Calculated properties

r²SCAN predicts that Mo₂W (Fmmm) (+2% biaxial strain in the (100) plane) has a cell volume per atom of 16.2 Å3/atom. MACE-MPA-0 (machine-learned potential) predicts that Mo2Fe2N (P4/mmm) has a ΔEf of -0.02 eV atom⁻¹. r²SCAN predicts that Mn₂Ca₃O₈ (R3̄m) has a cell volume per atom of 12.4 Å3/atom. PBE predicts that C14 Fe₂Hf has a cell volume per atom of 14.3 Å3/atom. PBEsol gives FeSb (Cmcm) (-2.4% biaxial strain in the (001) plane) a longest Fe bond length in the first coordination shell of 2.562 Å and an out-of-plane strain ε⊥ for the (001) orientation of 1.990 %. PET-OMAD-S (machine-learned potential) predicts that Zn₃In₃Lu₂ (Pmm2) has a K0 of 67 GPa. r²SCAN gives FeCsPO₄ (Pna2₁) a net magnetization of 0.00 μB per atom. GW (G₀W₀@LDA) predicts that InGa2P3 (P3m1) (-2.4% biaxial strain in the (11-20) plane) has a calculated Eg^dir of 1.462 eV. PBE predicts that Al₂Zr₃Hf₃N₂ (Amm2) (+1.2% biaxial strain in the (100) plane) has a DOS within ~0.2 eV of EF of 0.517 states/eV per atom. PBEsol predicts that MnOTe (Imm2) (+2% biaxial strain in the (001) plane, other dimensions held) has a net magnetization of 0.00 μB per atom. RPBE gives Ni₂ZrHfSi₄ (Pm) a DOS within ~0.2 eV of EF of 0.271 states/eV per atom. PBEsol gives Ni₃Pd₃FeMn (Amm2) (+1.5% uniaxial strain along [010]) a calculated electronic band gap of 0.00 eV. EDIP (force field) gives SiC (P3m1) (-1.5% biaxial strain in the (0001) plane) a strain energy Es of 7.609 meV atom⁻¹ and an average in-plane stress (tensile positive) of -7.974 GPa. PET-MAD-S 1.6 (machine-learned potential) predicts that Ni3Cu3Sn2 (Pm) (at 9 GPa) has a cell volume per atom of 12.4 Å3/atom. MS2 predicts that monoclinic Cr₃Se₄ has a DOS within ~0.2 eV of EF of 0.262 states/eV per atom, a spin polarization near EF of 71.03 % and a largest local spin magnetic moment μ_spin of 3.475 μB. As measured, it has an ordered moment of 4 μB (for Cr, 4.2 K, Cr I site). PBEsol predicts that CuCoGe₂ (Pnnm) has a cell volume per atom of 14.0 Å3/atom.